Relaxed structures from a DFT study of Ge on Ga's site next to Mn on Ga's site in GaN (P63mc)

They can include metastable forms and reference structures, such as a clean host or a free molecule. Learned potentials proposed many of the starting structures, and made any amorphous part.

A periodic cell (Ga148GeMnN150, charge +2, net moment 3 μB), relaxed in DD-r2SCAN (18.4% exact exchange):
300
Lattice="15.8551 0 0 -7.9275 13.7309 0 0 0 15.4707" pbc="T T T"
Ga -0.004 1.846 0.02
Ga 3.169 1.832 0.002
Ga 6.341 1.83 0
Ga 9.5 1.844 0.02
Ga 1.609 4.599 0.008
Ga 11.084 4.612 0.006
Ga -3.188 7.341 0.006
Ga 0.027 7.339 0.008
Ga 3.181 7.323 -0.001
Ga 9.504 7.334 -0.001
Ga 4.757 10.047 0.001
Ga -1.587 10.076 0.002
Ga 1.584 10.06 0
Ga 7.925 10.067 -0.001
Ga -6.348 12.817 0.002
Ga -3.174 12.817 0
Ga -0.003 12.811 0.004
Ga 3.168 12.761 0.017
Ga 6.324 12.771 0.015
N 12.673 1.816 1.845
N -0.011 1.835 1.942
N 3.165 1.831 1.942
N 6.341 1.829 1.941
N 9.513 1.829 1.947
N -1.581 4.585 1.87
N 1.584 4.577 1.942
N 4.756 4.574 1.94
N 7.931 4.574 1.94
N 11.097 4.582 1.937
N -3.171 7.324 1.941
N 0.003 7.322 1.943
N 3.172 7.319 1.942
N 6.343 7.319 1.941
N 9.513 7.324 1.941
N -4.758 10.071 1.941
N -1.586 10.069 1.943
N 1.584 10.063 1.942
N 4.756 10.062 1.944
N 7.926 10.068 1.941
N -6.348 12.818 1.943
N -3.174 12.816 1.943
N 0 12.813 1.945
N 3.168 12.797 1.948
N 6.337 12.805 1.945
Ga 1.593 0.91 2.584
Ga 4.755 0.914 2.58
Ga 7.916 0.909 2.585
Ga 11.065 0.881 2.576
Ga 14.288 0.885 2.576
Ga 0.021 3.659 2.585
Ga 3.178 3.66 2.583
Ga 6.342 3.66 2.579
Ga 9.505 3.663 2.586
Ga 12.669 3.68 2.553
Ga -1.584 6.441 2.583
Ga 1.593 6.412 2.587
Ga 4.759 6.405 2.58
Ga 7.926 6.407 2.58
Ga 11.092 6.42 2.585
Ga 3.17 9.148 2.582
Ga 6.343 9.147 2.581
Ga -3.174 9.164 2.581
Ga -0.002 9.16 2.584
Ga 9.512 9.155 2.58
Ga -4.757 11.901 2.58
Ga -1.59 11.901 2.581
Ga 1.573 11.887 2.587
Ga 4.753 11.881 2.592
Ga 7.933 11.89 2.585
N 1.579 0.917 4.521
N 4.754 0.916 4.522
N 7.928 0.914 4.523
N 11.105 0.916 4.506
N 14.26 0.917 4.504
N -0.007 3.665 4.511
N 3.168 3.661 4.522
N 6.343 3.66 4.521
N 9.516 3.66 4.521
N 12.691 3.652 4.481
N -1.587 6.4 4.511
N 1.584 6.406 4.523
N 4.756 6.406 4.522
N 7.929 6.405 4.521
N 11.1 6.406 4.521
N -3.172 9.153 4.521
N -0.002 9.152 4.523
N 3.169 9.152 4.524
N 6.342 9.152 4.523
N 9.512 9.153 4.521
N -4.76 11.901 4.521
N -1.587 11.9 4.523
N 1.584 11.899 4.526
N 4.755 11.897 4.527
N 7.925 11.901 4.524
Ga -0.002 1.83 5.155
Ga 3.171 1.831 5.16
Ga 6.34 1.831 5.159
Ga 9.51 1.83 5.157
Ga 12.682 1.828 5.158
Ga -1.586 4.577 5.158
Ga 1.588 4.579 5.159
Ga 4.758 4.576 5.158
Ga 7.925 4.577 5.159
Ga 11.097 4.577 5.15
Ga -3.174 7.326 5.158
Ga 0.002 7.324 5.159
Ga 3.174 7.322 5.16
Ga 6.342 7.321 5.157
Ga 9.51 7.324 5.159
Ga -4.759 10.071 5.158
Ga -1.587 10.071 5.16
Ga 1.585 10.066 5.162
Ga 4.756 10.062 5.162
Ga 7.926 10.067 5.159
Ga -6.343 12.814 5.161
Ga -3.173 12.816 5.158
Ga -0.003 12.814 5.162
Ga 3.17 12.809 5.16
Ga 6.34 12.809 5.16
N -0.005 1.832 7.097
N 3.168 1.831 7.103
N 6.342 1.83 7.102
N 9.516 1.83 7.099
N 12.683 1.833 7.097
N -1.589 4.576 7.096
N 1.582 4.575 7.101
N 4.756 4.575 7.101
N 7.93 4.575 7.102
N 11.102 4.575 7.093
N -3.171 7.323 7.099
N -0.002 7.322 7.1
N 3.17 7.322 7.102
N 6.342 7.322 7.101
N 9.514 7.323 7.101
N -4.757 10.07 7.101
N -1.586 10.07 7.102
N 1.585 10.069 7.104
N 4.756 10.069 7.104
N 7.926 10.071 7.102
N -6.345 12.818 7.103
N -3.173 12.816 7.101
N 0 12.816 7.104
N 3.171 12.818 7.102
N 6.34 12.82 7.102
Ga 1.584 0.916 7.735
Ga 4.756 0.915 7.735
Ga 7.926 0.915 7.735
Ga 11.096 0.914 7.736
Ga 14.268 0.916 7.737
Ga 0 3.661 7.733
Ga 3.172 3.661 7.735
Ga 6.342 3.661 7.735
Ga 9.513 3.661 7.733
Ga 12.682 3.663 7.734
Ga -1.586 6.412 7.732
Ga 1.586 6.408 7.734
Ga 4.757 6.407 7.734
Ga 7.927 6.407 7.734
Ga 11.098 6.409 7.731
Ga -3.172 9.157 7.734
Ga -0.001 9.155 7.734
Ga 3.17 9.153 7.735
Ga 6.342 9.152 7.735
Ga 9.513 9.155 7.734
Ga -4.757 11.901 7.734
Ga -1.588 11.901 7.735
Ga 1.584 11.9 7.736
Ga 4.755 11.898 7.735
Ga 7.927 11.9 7.735
N 1.58 0.919 9.684
N 4.755 0.917 9.681
N 7.93 0.917 9.683
N 11.1 0.917 9.687
N 14.266 0.919 9.689
N -0.001 3.662 9.683
N 3.17 3.662 9.681
N 6.343 3.661 9.681
N 9.517 3.661 9.683
N 12.684 3.665 9.683
N -1.585 6.411 9.679
N 1.585 6.408 9.681
N 4.757 6.407 9.679
N 7.929 6.407 9.679
N 11.099 6.409 9.68
N -3.172 9.156 9.68
N 0 9.155 9.68
N 3.171 9.154 9.68
N 6.342 9.154 9.68
N 9.512 9.156 9.679
N -4.759 11.903 9.68
N -1.586 11.902 9.68
N 1.587 11.902 9.683
N 4.756 11.902 9.684
N 7.924 11.903 9.683
Ga 0 1.832 10.31
Ga 3.172 1.832 10.31
Ga 6.341 1.831 10.311
Ga 9.512 1.831 10.312
Ga 12.68 1.837 10.303
Ga -1.583 4.584 10.295
Ga 1.589 4.58 10.308
Ga 4.758 4.578 10.31
Ga 7.926 4.578 10.309
Ga 11.095 4.583 10.309
Ga -3.172 7.329 10.307
Ga 0.003 7.328 10.307
Ga 3.174 7.323 10.309
Ga 6.342 7.322 10.309
Ga 9.51 7.327 10.308
Ga -4.758 10.072 10.31
Ga -1.586 10.073 10.309
Ga 1.586 10.069 10.31
Ga 4.757 10.065 10.309
Ga 7.926 10.069 10.31
Ga -6.343 12.816 10.31
Ga -3.172 12.817 10.311
Ga -0.002 12.816 10.311
Ga 3.17 12.813 10.311
Ga 6.34 12.813 10.31
N -0.012 1.838 12.28
N 3.166 1.831 12.26
N 6.345 1.83 12.26
N 9.522 1.828 12.274
N 12.68 1.85 12.274
N -1.581 4.587 12.253
N 1.583 4.577 12.264
N 4.757 4.575 12.258
N 7.933 4.575 12.259
N 11.103 4.582 12.268
N -3.167 7.326 12.263
N 0.001 7.325 12.262
N 3.173 7.322 12.256
N 6.344 7.321 12.256
N 9.513 7.327 12.256
N -4.758 10.073 12.258
N -1.585 10.073 12.257
N 1.587 10.07 12.258
N 4.757 10.067 12.257
N 7.925 10.074 12.258
N -6.347 12.82 12.26
N -3.173 12.817 12.257
N 0.001 12.816 12.259
N 3.173 12.819 12.269
N 6.336 12.824 12.27
Ga 1.587 0.915 12.885
Ga 4.756 0.915 12.887
Ga 7.925 0.912 12.888
Ga 11.103 0.911 12.869
Ga 14.257 0.918 12.858
Ga 0 3.674 12.865
Ga 3.176 3.661 12.886
Ga 6.343 3.661 12.887
Ga 9.512 3.664 12.886
Ga 12.692 3.688 12.861
Ga -1.582 6.418 12.863
Ga 1.592 6.413 12.885
Ga 4.759 6.407 12.887
Ga 7.928 6.409 12.886
Ga 11.094 6.422 12.884
Ga -3.171 9.164 12.885
Ga -0.001 9.161 12.884
Ga 3.171 9.152 12.887
Ga 6.343 9.15 12.888
Ga 9.511 9.159 12.886
Ga -4.757 11.903 12.887
Ga -1.588 11.903 12.888
Ga 1.58 11.897 12.888
Ga 4.754 11.888 12.89
Ga 7.928 11.899 12.887
N 1.551 0.933 14.837
N 4.751 0.918 14.835
N 7.947 0.915 14.838
N 3.158 3.661 14.834
N 6.348 3.658 14.834
N 9.54 3.658 14.837
N 1.586 6.41 14.833
N 4.758 6.403 14.834
N 7.934 6.404 14.833
N 11.101 6.418 14.832
N -0.008 9.149 14.833
N 3.167 9.149 14.834
N 6.345 9.149 14.834
N -3.166 9.152 14.833
N 9.512 9.161 14.833
N -4.764 11.908 14.835
N -1.587 11.904 14.835
N 1.581 11.895 14.835
N 4.752 11.883 14.836
N 7.917 11.912 14.836
N 11.158 0.896 14.882
N 14.198 0.928 14.871
N -0.057 3.705 14.856
N 12.768 3.727 14.863
N -1.576 6.366 14.854
Mn 12.674 1.82 15.453
Ge -1.569 4.611 15.468
Ga 4.76 4.575 15.468
Ga 7.928 4.579 15.469
Ga 6.345 7.317 15.469
Ga -4.759 10.075 15.469

A periodic cell (Ga148GeMnN150, charge +1, net moment 4 μB), relaxed in DD-r2SCAN (18.4% exact exchange):
300
Lattice="15.8551 0 0 -7.9275 13.7309 0 0 0 15.4707" pbc="T T T"
Ga 0.018 1.82 0.009
Ga 9.498 1.843 0.003
Ga 1.607 4.576 0.003
Ga 4.762 4.577 0
Ga 7.917 4.581 -0.001
Ga -3.19 7.349 0.007
Ga 0.008 7.343 0.006
Ga 3.171 7.322 -0.001
Ga -4.763 10.076 0.001
Ga -1.588 10.074 0
Ga 1.588 10.074 0
Ga 4.756 10.058 0
Ga -6.339 12.807 0.003
Ga -3.172 12.815 -0.001
Ga -0.003 12.814 0.001
Ga 3.173 12.79 0.008
Ga 6.333 12.791 0.006
N 0 1.826 1.945
N 3.17 1.831 1.942
N 6.344 1.832 1.942
N 9.516 1.833 1.94
N 12.685 1.829 1.867
N -1.564 4.597 1.905
N 1.598 4.581 1.946
N 4.761 4.578 1.944
N 7.929 4.578 1.943
N 11.098 4.579 1.937
N -3.177 7.333 1.949
N 0.009 7.335 1.948
N 3.174 7.325 1.944
N 6.343 7.324 1.943
N 9.512 7.324 1.941
N -4.76 10.073 1.945
N -1.585 10.072 1.945
N 1.59 10.075 1.944
N 4.757 10.07 1.943
N 7.926 10.07 1.942
N -6.344 12.814 1.946
N -3.172 12.816 1.944
N 0.002 12.817 1.944
N 3.174 12.816 1.944
N 6.339 12.815 1.942
Ga 1.594 0.91 2.583
Ga 4.758 0.915 2.578
Ga 7.923 0.915 2.58
Ga 11.081 0.906 2.577
Ga 14.286 0.904 2.577
Ga 0.027 3.66 2.57
Ga 3.181 3.661 2.581
Ga 6.343 3.662 2.58
Ga 9.508 3.666 2.581
Ga 12.681 3.681 2.551
Ga -1.581 6.442 2.572
Ga 1.591 6.413 2.582
Ga 4.758 6.408 2.579
Ga 7.926 6.41 2.579
Ga 11.095 6.416 2.58
Ga -3.174 9.165 2.583
Ga 0.003 9.165 2.582
Ga 3.172 9.154 2.58
Ga 6.342 9.152 2.579
Ga 9.512 9.155 2.578
Ga -4.756 11.901 2.581
Ga -1.587 11.902 2.58
Ga 1.582 11.899 2.583
Ga 4.757 11.892 2.585
Ga 7.931 11.895 2.581
N 1.584 0.917 4.523
N 4.757 0.917 4.522
N 7.93 0.917 4.521
N 11.107 0.922 4.509
N 14.264 0.92 4.509
N -0.001 3.664 4.51
N 3.172 3.661 4.524
N 6.344 3.662 4.523
N 9.516 3.662 4.52
N 12.693 3.66 4.487
N -1.585 6.407 4.513
N 1.586 6.409 4.524
N 4.757 6.408 4.523
N 7.928 6.408 4.522
N 11.1 6.407 4.521
N -3.171 9.156 4.525
N 0.001 9.157 4.525
N 3.171 9.155 4.524
N 6.342 9.155 4.522
N 9.513 9.154 4.522
N -4.757 11.902 4.524
N -1.585 11.902 4.523
N 1.587 11.904 4.524
N 4.757 11.901 4.523
N 7.926 11.902 4.523
Ga 11.102 4.578 5.149
Ga 0.001 1.833 5.153
Ga 3.173 1.831 5.159
Ga 6.342 1.832 5.157
Ga 9.513 1.833 5.155
Ga 12.686 1.835 5.156
Ga -1.581 4.581 5.152
Ga 1.589 4.579 5.157
Ga 4.758 4.578 5.158
Ga 7.927 4.579 5.157
Ga -3.171 7.326 5.156
Ga 0.002 7.326 5.157
Ga 3.172 7.324 5.159
Ga 6.342 7.323 5.157
Ga 9.512 7.324 5.157
Ga -4.758 10.071 5.159
Ga -1.585 10.072 5.16
Ga 1.587 10.071 5.16
Ga 4.757 10.067 5.159
Ga 7.927 10.069 5.158
Ga -6.342 12.815 5.159
Ga -3.171 12.817 5.158
Ga -0.001 12.817 5.158
Ga 3.172 12.816 5.156
Ga 6.342 12.814 5.157
N -0.002 1.833 7.097
N 3.17 1.831 7.102
N 6.342 1.831 7.101
N 9.515 1.831 7.097
N 12.684 1.835 7.097
N -1.587 4.577 7.095
N 1.582 4.576 7.101
N 4.756 4.577 7.102
N 7.929 4.576 7.101
N 11.103 4.575 7.094
N -3.169 7.322 7.1
N -0.002 7.322 7.102
N 3.169 7.323 7.103
N 6.342 7.323 7.101
N 9.514 7.322 7.101
N -4.757 10.069 7.102
N -1.586 10.07 7.103
N 1.585 10.07 7.103
N 4.756 10.07 7.102
N 7.927 10.07 7.101
N -6.344 12.816 7.102
N -3.171 12.816 7.101
N 0 12.816 7.102
N 3.171 12.818 7.099
N 6.341 12.818 7.099
Ga 1.585 0.916 7.734
Ga 4.756 0.915 7.735
Ga 7.927 0.916 7.734
Ga 11.097 0.916 7.732
Ga 14.271 0.916 7.732
Ga -0.002 3.663 7.738
Ga 3.17 3.662 7.735
Ga 6.342 3.661 7.734
Ga 9.514 3.662 7.731
Ga 12.686 3.665 7.737
Ga -1.586 6.407 7.738
Ga 1.584 6.408 7.736
Ga 4.756 6.408 7.735
Ga 7.927 6.408 7.734
Ga 11.099 6.408 7.732
Ga -3.171 9.154 7.735
Ga -0.001 9.154 7.736
Ga 3.17 9.153 7.736
Ga 6.342 9.153 7.735
Ga 9.513 9.154 7.734
Ga -4.756 11.9 7.734
Ga -1.587 11.901 7.735
Ga 1.584 11.9 7.734
Ga 4.756 11.9 7.734
Ga 7.927 11.9 7.734
N 1.582 0.916 9.681
N 4.755 0.915 9.68
N 7.928 0.916 9.68
N 11.097 0.914 9.678
N 14.269 0.914 9.679
N -0.005 3.661 9.688
N 3.168 3.661 9.681
N 6.341 3.661 9.679
N 9.514 3.661 9.679
N 12.685 3.663 9.685
N -1.587 6.403 9.687
N 1.582 6.406 9.683
N 4.755 6.407 9.679
N 7.927 6.407 9.679
N 11.098 6.406 9.679
N -3.172 9.152 9.68
N -0.002 9.151 9.682
N 3.169 9.153 9.68
N 6.341 9.153 9.679
N 9.512 9.153 9.679
N -4.758 11.9 9.679
N -1.587 11.9 9.68
N 1.585 11.9 9.68
N 4.755 11.9 9.681
N 7.925 11.9 9.68
Ga 0 1.829 10.313
Ga 3.17 1.831 10.312
Ga 6.34 1.831 10.311
Ga 9.511 1.831 10.31
Ga 12.683 1.828 10.298
Ga -1.586 4.578 10.326
Ga 1.585 4.577 10.316
Ga 4.755 4.577 10.311
Ga 7.925 4.577 10.309
Ga 11.095 4.579 10.311
Ga -3.173 7.324 10.313
Ga -0.002 7.323 10.317
Ga 3.17 7.322 10.313
Ga 6.34 7.322 10.311
Ga 9.511 7.323 10.311
Ga -4.758 10.069 10.311
Ga -1.587 10.069 10.313
Ga 1.584 10.067 10.312
Ga 4.755 10.066 10.31
Ga 7.926 10.067 10.311
Ga -6.342 12.814 10.31
Ga -3.172 12.815 10.312
Ga -0.002 12.814 10.311
Ga 3.169 12.812 10.309
Ga 6.341 12.812 10.31
N 12.681 1.822 12.249
N -0.006 1.824 12.267
N 3.168 1.829 12.259
N 6.342 1.83 12.258
N 9.516 1.828 12.264
N -1.592 4.572 12.293
N 1.581 4.574 12.264
N 4.755 4.576 12.256
N 7.925 4.576 12.255
N 11.096 4.575 12.262
N -3.175 7.324 12.262
N -0.006 7.321 12.267
N 3.167 7.321 12.259
N 6.34 7.322 12.257
N 9.511 7.322 12.257
N -4.76 10.069 12.256
N -1.587 10.069 12.259
N 1.584 10.069 12.258
N 4.754 10.067 12.257
N 7.925 10.069 12.258
N -6.344 12.813 12.256
N -3.173 12.815 12.257
N -0.001 12.815 12.257
N 3.17 12.815 12.262
N 6.339 12.815 12.264
Ga 1.588 0.908 12.89
Ga 4.755 0.914 12.889
Ga 7.923 0.912 12.887
Ga 11.098 0.911 12.867
Ga 14.263 0.912 12.868
Ga 12.667 3.646 12.874
Ga 0.008 3.652 12.901
Ga 3.173 3.66 12.892
Ga 6.339 3.661 12.889
Ga 9.504 3.663 12.888
Ga -1.593 6.419 12.903
Ga 1.584 6.407 12.895
Ga 4.755 6.406 12.89
Ga 7.924 6.408 12.888
Ga 11.095 6.41 12.889
Ga -3.175 9.159 12.892
Ga -0.002 9.157 12.892
Ga 3.169 9.151 12.89
Ga 6.341 9.151 12.889
Ga 9.512 9.154 12.889
Ga -4.757 11.899 12.889
Ga -1.588 11.9 12.89
Ga 1.58 11.897 12.887
Ga 4.754 11.892 12.887
Ga 7.929 11.897 12.887
N 1.58 0.899 14.836
N 4.757 0.914 14.835
N 7.938 0.914 14.835
N 12.625 3.557 14.841
N 3.184 3.658 14.836
N 6.343 3.659 14.834
N 9.499 3.66 14.834
N 1.582 6.407 14.84
N 4.756 6.407 14.836
N 7.926 6.407 14.834
N 11.101 6.397 14.836
N -3.181 9.17 14.836
N 0.004 9.169 14.837
N 3.169 9.154 14.836
N 6.341 9.154 14.834
N 9.511 9.154 14.835
N -4.759 11.902 14.834
N -1.585 11.904 14.836
N 1.59 11.911 14.835
N 4.754 11.895 14.835
N 7.919 11.909 14.835
N 11.144 0.927 14.855
N 14.208 0.94 14.855
N 0.048 3.619 14.855
N -1.601 6.466 14.865
Ga 3.171 1.829 15.468
Ga 6.341 1.831 15.468
Ge 12.671 1.821 15.457
Mn -1.548 4.603 15.462
Ga 11.074 4.575 15.469
Ga 6.341 7.323 15.469
Ga 9.508 7.323 15.468
Ga 7.925 10.067 15.469

A periodic cell (Ga148GeMnN150, net moment 5 μB), relaxed in DD-r2SCAN (18.4% exact exchange):
300
Lattice="15.8551 0 0 -7.9275 13.7309 0 0 0 15.4707" pbc="T T T"
Ga 9.5 1.843 0.004
Ga 0.021 1.851 0.002
Ga 4.761 4.578 0
Ga 7.917 4.581 0.001
Ga 11.08 4.569 0.003
Ga 6.343 7.323 -0.001
Ga -4.76 10.075 0.001
Ga 1.589 10.074 0
Ga 4.758 10.06 0.001
Ga 7.926 10.069 -0.001
Ga -6.34 12.811 0.004
Ga -3.173 12.815 -0.001
Ga -0.003 12.813 0.001
Ga 3.173 12.789 0.01
Ga 6.334 12.802 0.007
N 0 1.829 1.944
N 3.169 1.83 1.941
N 6.342 1.831 1.943
N 9.513 1.831 1.943
N 12.677 1.826 1.873
N 1.589 4.576 1.945
N 4.759 4.578 1.945
N 7.926 4.577 1.946
N 11.094 4.573 1.945
N -3.173 7.328 1.946
N 0.001 7.328 1.944
N 3.172 7.324 1.944
N 6.343 7.324 1.944
N 9.513 7.322 1.943
N -4.76 10.072 1.946
N -1.586 10.071 1.943
N 1.588 10.073 1.945
N 4.757 10.069 1.945
N 7.926 10.07 1.943
N -6.344 12.814 1.947
N -3.172 12.816 1.944
N 0 12.816 1.945
N 3.172 12.813 1.947
N 6.339 12.816 1.944
N -1.586 4.576 2.063
Ga 1.587 0.915 2.578
Ga 4.754 0.916 2.576
Ga 7.922 0.914 2.579
Ga 11.083 0.906 2.577
Ga 14.284 0.912 2.573
Ga -0.002 3.67 2.591
Ga 3.169 3.664 2.576
Ga 6.34 3.662 2.58
Ga 9.509 3.666 2.583
Ga 12.69 3.685 2.588
Ga -1.584 6.407 2.588
Ga 1.581 6.406 2.573
Ga 4.755 6.408 2.577
Ga 7.928 6.409 2.578
Ga 11.103 6.411 2.576
Ga -3.172 9.154 2.577
Ga -0.001 9.152 2.575
Ga 3.17 9.151 2.578
Ga 6.342 9.152 2.579
Ga 9.514 9.153 2.577
Ga -4.756 11.9 2.58
Ga -1.588 11.898 2.577
Ga 1.58 11.896 2.583
Ga 4.756 11.894 2.584
Ga 7.93 11.898 2.58
N 1.584 0.913 4.523
N 4.756 0.916 4.521
N 7.928 0.915 4.522
N 11.102 0.916 4.512
N 14.262 0.919 4.511
N 12.671 3.647 4.531
N 0.011 3.655 4.542
N 3.174 3.661 4.522
N 6.342 3.661 4.524
N 9.509 3.661 4.524
N -1.587 6.42 4.541
N 1.585 6.408 4.523
N 4.757 6.408 4.522
N 7.927 6.408 4.523
N 11.098 6.406 4.523
N -3.173 9.157 4.523
N 0.001 9.158 4.522
N 3.171 9.155 4.523
N 6.342 9.154 4.523
N 9.511 9.154 4.522
N -4.757 11.901 4.524
N -1.586 11.902 4.522
N 1.585 11.902 4.524
N 4.756 11.9 4.524
N 7.925 11.901 4.523
Ga -1.585 4.578 5.14
Ga 0.001 1.831 5.159
Ga 3.17 1.832 5.155
Ga 6.34 1.831 5.157
Ga 9.511 1.832 5.156
Ga 12.681 1.83 5.167
Ga 1.589 4.578 5.16
Ga 4.756 4.577 5.155
Ga 7.925 4.578 5.158
Ga 11.095 4.577 5.16
Ga -3.172 7.326 5.16
Ga 0.001 7.326 5.159
Ga 3.17 7.322 5.154
Ga 6.341 7.323 5.156
Ga 9.513 7.323 5.155
Ga -4.757 10.07 5.156
Ga -1.586 10.069 5.155
Ga 1.585 10.069 5.156
Ga 4.756 10.067 5.158
Ga 7.927 10.069 5.157
Ga -6.342 12.815 5.157
Ga -3.172 12.816 5.156
Ga -0.002 12.815 5.158
Ga 3.17 12.814 5.156
Ga 6.341 12.816 5.155
N -0.002 1.827 7.103
N 3.171 1.83 7.1
N 6.342 1.83 7.102
N 9.513 1.83 7.099
N 12.682 1.827 7.107
N -1.588 4.576 7.094
N 1.587 4.577 7.105
N 4.757 4.577 7.1
N 7.927 4.577 7.102
N 11.096 4.577 7.103
N -3.174 7.325 7.105
N 0.002 7.325 7.104
N 3.173 7.324 7.099
N 6.342 7.323 7.101
N 9.511 7.324 7.1
N -4.758 10.07 7.1
N -1.586 10.071 7.099
N 1.586 10.071 7.101
N 4.756 10.07 7.102
N 7.927 10.07 7.102
N -6.343 12.815 7.101
N -3.172 12.816 7.101
N 0 12.816 7.102
N 3.171 12.816 7.1
N 6.341 12.815 7.098
Ga 1.586 0.915 7.734
Ga 4.755 0.915 7.735
Ga 7.926 0.915 7.736
Ga 11.095 0.914 7.736
Ga 14.27 0.913 7.735
Ga -0.003 3.663 7.73
Ga 3.171 3.661 7.734
Ga 6.341 3.662 7.735
Ga 9.512 3.661 7.736
Ga 12.686 3.665 7.732
Ga -1.586 6.406 7.73
Ga 1.587 6.409 7.733
Ga 4.756 6.408 7.734
Ga 7.927 6.408 7.735
Ga 11.097 6.409 7.734
Ga -3.172 9.156 7.734
Ga -0.001 9.155 7.734
Ga 3.17 9.153 7.734
Ga 6.342 9.153 7.735
Ga 9.513 9.154 7.735
Ga -4.757 11.9 7.734
Ga -1.587 11.9 7.735
Ga 1.584 11.899 7.735
Ga 4.756 11.9 7.735
Ga 7.927 11.9 7.735
N 1.586 0.915 9.678
N 4.756 0.915 9.68
N 7.927 0.916 9.682
N 11.095 0.913 9.681
N 14.269 0.912 9.678
N -0.002 3.661 9.678
N 3.173 3.66 9.677
N 6.342 3.661 9.679
N 9.512 3.659 9.681
N 12.684 3.662 9.679
N -1.586 6.407 9.676
N 1.588 6.41 9.673
N 4.757 6.408 9.678
N 7.927 6.408 9.68
N 11.095 6.407 9.677
N -3.172 9.157 9.676
N -0.001 9.158 9.676
N 3.171 9.154 9.679
N 6.342 9.154 9.68
N 9.512 9.154 9.679
N -4.757 11.901 9.679
N -1.586 11.901 9.68
N 1.586 11.901 9.68
N 4.756 11.901 9.682
N 7.926 11.9 9.681
Ga 0 1.831 10.308
Ga 3.17 1.832 10.314
Ga 6.34 1.831 10.313
Ga 9.511 1.831 10.315
Ga 12.684 1.83 10.297
Ga -1.585 4.579 10.321
Ga 1.587 4.579 10.306
Ga 4.755 4.577 10.313
Ga 7.926 4.578 10.313
Ga 11.098 4.579 10.31
Ga -3.172 7.325 10.307
Ga 0.002 7.324 10.307
Ga 3.17 7.322 10.313
Ga 6.341 7.322 10.313
Ga 9.513 7.323 10.314
Ga -4.756 10.069 10.313
Ga -1.586 10.068 10.314
Ga 1.584 10.068 10.313
Ga 4.756 10.067 10.312
Ga 7.928 10.068 10.313
Ga -6.342 12.816 10.312
Ga -3.172 12.815 10.313
Ga -0.002 12.814 10.313
Ga 3.169 12.814 10.313
Ga 6.342 12.815 10.314
N 12.682 1.821 12.242
N 1.593 4.582 12.243
N -3.18 7.329 12.243
N 0.008 7.329 12.242
N -0.005 1.82 12.251
N 3.168 1.831 12.259
N 6.342 1.83 12.259
N 9.516 1.829 12.267
N -1.59 4.575 12.27
N 4.758 4.578 12.256
N 7.927 4.577 12.257
N 11.096 4.576 12.255
N 3.173 7.325 12.257
N 6.342 7.323 12.258
N 9.512 7.323 12.259
N -4.759 10.071 12.256
N -1.586 10.069 12.258
N 1.587 10.072 12.257
N 4.757 10.069 12.258
N 7.927 10.07 12.259
N -6.343 12.814 12.257
N -3.172 12.816 12.258
N -0.001 12.815 12.258
N 3.171 12.816 12.264
N 6.34 12.817 12.266
Ga 1.583 0.914 12.892
Ga 4.754 0.916 12.892
Ga 7.924 0.913 12.89
Ga 11.103 0.915 12.873
Ga 14.265 0.92 12.869
Ga 0.015 3.659 12.895
Ga 3.169 3.665 12.894
Ga 6.34 3.663 12.892
Ga 9.511 3.666 12.893
Ga 12.676 3.65 12.877
Ga -1.585 6.428 12.894
Ga 1.583 6.408 12.89
Ga 4.756 6.407 12.892
Ga 7.928 6.408 12.891
Ga 11.103 6.409 12.889
Ga -3.173 9.153 12.893
Ga 0 9.152 12.893
Ga 3.17 9.152 12.891
Ga 6.342 9.152 12.89
Ga 9.514 9.154 12.891
Ga -4.757 11.899 12.891
Ga -1.588 11.898 12.892
Ga 1.582 11.898 12.89
Ga 4.756 11.895 12.89
Ga 7.93 11.9 12.89
N 1.581 0.894 14.837
N 4.757 0.914 14.836
N 7.937 0.913 14.837
N 12.573 3.531 14.814
N 0.101 3.606 14.794
N 3.194 3.661 14.836
N 6.344 3.66 14.836
N 9.492 3.66 14.837
N 1.588 6.411 14.834
N 4.76 6.41 14.837
N 7.928 6.409 14.837
N 11.105 6.395 14.836
N -1.588 6.529 14.793
N -3.186 9.177 14.836
N 0.013 9.179 14.835
N 3.173 9.157 14.836
N 6.343 9.155 14.835
N 9.51 9.155 14.837
N -4.76 11.903 14.836
N -1.586 11.905 14.836
N 1.59 11.912 14.836
N 4.756 11.896 14.837
N 7.918 11.909 14.837
N 11.138 0.917 14.858
N 14.206 0.944 14.855
Ga 3.167 1.833 15.465
Ga 6.34 1.832 15.468
Ge 12.664 1.827 15.46
Mn -1.577 4.59 15.469
Ga 1.592 4.571 15.463
Ga -3.161 7.337 15.466
Ga -0.006 7.335 15.462
Ga 3.168 7.321 15.468
Ga 9.518 7.32 15.468
Ga -1.587 10.068 15.466
